First-principles data

At the PBE0-D3(BJ)//ωB97X-D3(BJ) level, gaseous CoCp(thf)⁺ (quartet, cation of: (cyclopentadienyl)(tetrahydrofuran)cobalt) (remark: the doublet is spin-contaminated, so the true gap may differ much) shows a ΔEel(quartet → doublet) of 0.57 eV.
According to B2GP-PLYP-D3(BJ)//ωB97X-D3(BJ), gaseous Mo(NCMe)2⁻ (quartet, anion of: bis(acetonitrile)molybdenum) has a ΔEel(quartet → doublet) of 0.02 eV.
According to B2GP-PLYP-D3(BJ)//ωB97X-D3(BJ), gaseous NiF(iPr-amd)⁺ (quartet, cation of: (N,N'-diisopropylacetamidinato)fluoronickel) (remark: the doublet is spin-contaminated, so the true gap may differ much; a ground state's spin is unsure) has a ΔEel(quartet → doublet) of 0.08 eV.